Calculated properties

| crystal | space group | case | theory | result |
|---|---|---|---|---|
| GeMg2N4Sn | Pmn2_1 | -0.5% [100] uniaxial strain | PET-OMat-S+D3(BJ) (machine-learned potential) | E_strain 0.229 meV per atom; uniaxial stress (tension positive) -1.151 GPa |
| AsClTe | P6_3mc | +1.2% [1-100] uniaxial strain | r²SCAN+D3(BJ) | E_strain 0.806 meV per atom; uniaxial stress (tension positive) 0.801 GPa |
| Ga2SeSi | I-42d | -1% isotropic strain within the (100) plane | SevenNet-l3i5 (machine-learned potential) | E_strain 1.032 meV per atom; ⟨σ∥⟩ (tension positive) -0.675 GPa |
| luzonite-type In0.25Ga0.75N | - | +2% strain along [110], no Poisson relaxation | SevenNet-0 (machine-learned potential) | E_strain 4.293 meV per atom; uniaxial stress (tension positive) 5.302 GPa |
| Sc2AlN3 | C2/m | +0.75% shear strain between [010] and [100] | DFT (r2SCAN) | E_strain 0.257 meV per atom; shear stress 1.052 GPa |
| Al3CuGaInO8 | R3m | -0.5% isotropic strain within the (0001) plane | DFT (PBEsol) | E_strain 0.502 meV per atom; ⟨σ∥⟩ (tension positive) -1.592 GPa |
| Mg5O6Zn | P4/mmm | +2% isotropic strain within the (001) plane | rigid-ion Morse (force field) | E_strain 7.042 meV per atom; ⟨σ∥⟩ (tension positive) 5.663 GPa |
| AlAs4Ga2In | Pmm2 | +0.8% isotropic strain within the (100) plane | r²SCAN+D3(BJ)-ATM | E_strain 1.441 meV per atom; ⟨σ∥⟩ (tension positive) 1.198 GPa |
| Ca2Hf3O8 | C2/m | under +1.5% shear between [100] and [010] | MACE-MPA-0 (machine-learned potential) | E_strain 0.308 meV per atom; shear stress 0.458 GPa |
| α-AgGaO2 | - | ε_biax = -3% in the (0001) plane, all other strains zero | LAK | E_strain 26.59 meV per atom; ⟨σ∥⟩ (tension positive) -11.58 GPa |
| CdIn4O8Zn | R3m | ε_biax = +1.6% in the (0001) plane, all other strains zero | AM05 | E_strain 7.503 meV per atom; ⟨σ∥⟩ (tension positive) 4.927 GPa |
| ordered Cs0.25K0.75H | I4/mmm | ε_biax = +2.4% in the (001) plane, all other strains zero | DFT-LDA | E_strain 2.917 meV per atom; ⟨σ∥⟩ (tension positive) 0.849 GPa |
| hexagonal CdTe | - | +0.5% [0001] uniaxial strain | bond-order (force field) | E_strain 0.133 meV per atom; uniaxial stress (tension positive) 0.252 GPa |
| CaO2 | Cmcm | +1.5% isotropic strain within the (001) plane | AM05 | E_strain 2.421 meV per atom; ⟨σ∥⟩ (tension positive) 1.908 GPa |
| carobbiite (FK) | - | ε_biax = +1.6% in the (111) plane, all other strains zero | PET-OMAD-S (machine-learned potential) | E_strain 2.064 meV per atom; ⟨σ∥⟩ (tension positive) 1.065 GPa |
| wurtzite BP | - | -1.2% [0001] uniaxial strain | SOGGA11 | E_strain 2.529 meV per atom; uniaxial stress (tension positive) -5.769 GPa |
| OSSb | I4/mmm | -2% [110] uniaxial strain | HISS | E_strain 4.942 meV per atom; uniaxial stress (tension positive) -4.667 GPa |
| arsenopyrite-type IrN2 | - | +1.2% [010] uniaxial strain | SevenNet-l3i5 (machine-learned potential) | E_strain 2.105 meV per atom; uniaxial stress (tension positive) 5.872 GPa |
| BeGeN2 | I-42d | +2.4% isotropic strain within the (001) plane | DFT (PBEsol) | E_strain 10.45 meV per atom; ⟨σ∥⟩ (tension positive) 7.559 GPa |
| zinc-blende InN | - | -0.8% isotropic strain within the (001) plane | AM05 | E_strain 0.846 meV per atom; ⟨σ∥⟩ (tension positive) -1.060 GPa |
| ordered Ba0.25Sr0.75O | Pm-3m | ε_biax = +2% in the (001) plane, all other strains zero | DFT (r2SCAN) | E_strain 9.059 meV per atom; ⟨σ∥⟩ (tension positive) 3.731 GPa |
| two-layer pseudowollastonite (CaO3Si) | C2/c | +2.4% strain along [001], no Poisson relaxation | DFT (r2SCAN) | E_strain 3.972 meV per atom; uniaxial stress (tension positive) 3.945 GPa |
| ordered Ge0.25Si0.75 | P-4m2 | +0.8% [100] uniaxial strain | r²SCAN-L | E_strain 0.753 meV per atom; uniaxial stress (tension positive) 1.302 GPa |
| zinc-blende Si0.5Ge0.5 | - | -1% isotropic strain within the (110) plane | DFT-LDA | E_strain 2.604 meV per atom; ⟨σ∥⟩ (tension positive) -1.951 GPa |